PBE0@PBE run on ordered Hf0.5Zr0.5O2 (P21) finished: calculated electronic band gap = 6.42 eV